{"compound": "sodium telluride (Na₂Te)", "system": "slab cut parallel to the (110) plane, ≈8 Å thick, Na → K substitution at the outermost Na sites", "method": "HSE06@PBE", "conduction band minimum below the vacuum level [eV]": 1.60}
{"compound": "Bi₂O₂Te(101)", "space_group": "I4/mmm", "system": "7.6 Å thick film", "method": "PBE+D3(BJ)", "conduction band minimum below the vacuum level [eV]": 3.32}
{"compound": "AlInN2", "space_group": "R3m", "system": "(11-20) surface, 8.2 Å film", "method": "PBEsol", "conduction band minimum below the vacuum level [eV]": 4.37}
{"compound": "rock-salt ZnO(001)", "space_group": "Fm3̄m", "system": "4.3 Å thick film", "method": "PBEsol", "conduction band minimum below the vacuum level [eV]": 4.47, "experiment": "ZnO (phase not stated): electron affinity 4.1 eV (from conduction band level relative to vacuum)"}
{"compound": "CdZn2S2Se", "space_group": "I-4m2", "system": "(100) surface, 7.9 Å film", "method": "PBEsol+D3(BJ)", "conduction band minimum below the vacuum level [eV]": 4.05}
{"compound": "Ga2SeS", "space_group": "P3m1", "system": "sheet, 3 layers", "method": "HSE06@PBE", "remark": "doubtful", "conduction band minimum below the vacuum level [eV]": 3.75}
{"compound": "anatase-type ZrO₂(110)", "system": "7.1 Å thick film", "method": "PBE", "conduction band minimum below the vacuum level [eV]": 2.65, "experiment": "ZrO2 (phase not stated): electron affinity 2.5 eV"}
{"compound": "ordered Hf₀.₅Zr₀.₅S₂", "space_group": "P2/m", "system": "2D sheet, layer count 2", "method": "r2SCAN", "conduction band minimum below the vacuum level [eV]": 5.32}